{"formula": "aqueous half-reaction [Cu(OH)3(H2O)] + e⁻ ⇌ [Cu(OH)3(H2O)]⁻", "xc": "ωB97M-V/C-PCM//B3LYP-D4 with no outer waters and a literature proton hydration energy", "remark": "the same calculation in ωB97M-V/SMD missed its lab check", "standard potential E° vs. SHE [V]": 1.34}
{"formula": "aqueous half-reaction [Ce(C2H5NO2)(OH)(H2O)5]³⁺ + H2O + e⁻ ⇌ [Ce(C2H4NO2)(H2O)7]²⁺", "case": "ligand, in any protonation state: glycinate", "xc": "PBE0-D3(BJ)/SMD//B3LYP-D4 with no outer waters and a literature proton hydration energy", "remark": "the same calculation in ωB97M-V/SMD missed its lab check; the method's mean absolute error on like measurements is 0.38 V", "standard potential E° vs. SHE [V]": 1.53}
{"formula": "the aqueous half-reaction [TiCl(H2O)5]³⁺ + e⁻ ⇌ [TiCl(H2O)5]²⁺", "xc": "PBE0-D3(BJ)/SMD//B3LYP-D4 with no outer waters and a literature proton hydration energy", "remark": "the same calculation in ωB97M-V/SMD missed its lab check; the method's mean absolute error on like measurements is 0.38 V", "standard potential E° vs. SHE [V]": 1.92}
{"formula": "the aqueous half-reaction [PtCl2(OH)2(H2O)2] + 2 H⁺ + 2 e⁻ ⇌ [PtCl2(H2O)2] + 2 H2O", "xc": "ωB97M-V/SMD//B3LYP-D4 with 12 explicit outer waters plus a DLPNO-CCSD(T) correction found without them", "remark": "the method's mean absolute error on like measurements is 0.09 V", "standard potential E° vs. SHE [V]": 1.11}
{"formula": "the aqueous half-reaction [Pd(OH)4(H2O)2] + 2 H⁺ + 2 e⁻ ⇌ [Pd(OH)2(H2O)2] + 2 H2O", "xc": "LC-ωPBE-D3(BJ)/SMD//B3LYP-D4 with no outer waters", "remark": "the same calculation in ωB97M-V/SMD missed its lab check; the method's mean absolute error on like measurements is 0.44 V", "standard potential E° vs. SHE [V]": 1.71}
{"formula": "aqueous half-reaction [Cu(C7H3NO4)(H2O)2] + e⁻ ⇌ [Cu(C7H3NO4)(H2O)2]⁻", "case": "ligand, in any protonation state: dipicolinate", "xc": "r2SCAN-D4/SMD//B3LYP-D4 with 12 explicit outer waters", "remark": "the method's mean absolute error on like measurements is 0.30 V", "standard potential E° vs. SHE [V]": -0.22}
{"formula": "aqueous half-reaction [Mn(NH3)3(H2O)3]³⁺ + e⁻ ⇌ [Mn(NH3)3(H2O)3]²⁺", "xc": "ωB97M-V/SMD//B3LYP-D4 with 12 explicit outer waters", "remark": "the method's mean absolute error on like measurements is 0.19 V", "standard potential E° vs. SHE [V]": 1.24}
{"formula": "aqueous half-reaction [Mn(NH3)2(H2O)4]³⁺ + e⁻ ⇌ [Mn(NH3)2(H2O)4]²⁺", "xc": "r2SCAN-D4/SMD//B3LYP-D4 with no outer waters and a literature proton hydration energy", "remark": "the same calculation in ωB97M-V/SMD missed its lab check; the method's mean absolute error on like measurements is 0.26 V", "standard potential E° vs. SHE [V]": 1.24}